According to DFT-PBEsol, LaYSc2O6 (#31) has a bulk modulus of 171 GPa. At the AM05 level, a neutral As monovacancy (V_As) in Rb2GeAs2 (#72) (30-atom cell) shows a net spin moment of the cell of 1.001 μB and a largest spin moment on one atom of 0.149 μB. At the HSEsol level, a (0001) surface slab of Mg2Sc3Pd4 (about 9 Å thick (on the ordered crystal's own axes), with Y for the outermost Sc) shows a density of states within about 0.2 eV of the Fermi level of 0.566 states/eV per atom. At the optB88-vdW level, a neutral Sr vacancy (site 3 of 7) in BaSr15 (P4/mmm) (32-atom cell) shows a density of states within about 0.4 eV of the Fermi level of 1.436 states/eV per atom. At the SevenNet-0 (machine-learned potential) level, an Ag atom occupying a Ni lattice site (Ag_Ni) in TiNiAl5 (#123) (1 in 4) shows a substitution energy of 1.70 eV. According to optB88-vdW, W6SeS3 (Amm2) (remark: doubtful: it includes the strain energy of another functional's geometry) has an energy of mixing from W3S2 and W3Se2 in the I4/mmm structure of 6.137 meV/atom. According to DFT-HSE06, the (100) surface of VCr8 (I4/mmm) (8.5 Å film) (remark: doubtful: a missing or small moment may come from starting with too little spin, or none) has a work function of 4.11 eV. According to r2SCAN+D3(BJ)+SOC, neutral antisite Se on the Sn sublattice (Se_Sn) (site 2 of 2) in TaTi2Sn2Se10 (#156) (45-atom cell) has a density of states within about 0.4 eV of the Fermi level of 0.296 states/eV per atom. At the DFT-r2SCAN level, a neutral Rh vacancy in RhAl3 (P42/mnm) (32-atom cell) shows a mean outward shift of the defect site's first shell of neighbours of -0.129 Å and a largest shift of a host atom of 0.225 Å. At the HISS level, the (100) surface of RuCoNi (C2/m) (10.5 Å film) shows a computed band gap of 0.00 eV. According to DFT-HSE06, V2Fe2PtNi3 (#107) has a computed band gap of 0.00 eV. At the DFT-HSE06 level, a Cr atom occupying a Ge lattice site (Cr_Ge) in GeCu2O4 (#15) (1 in 4) (remark: doubtful: it includes the strain energy of another functional's geometry) shows a substitution energy of -0.10 eV.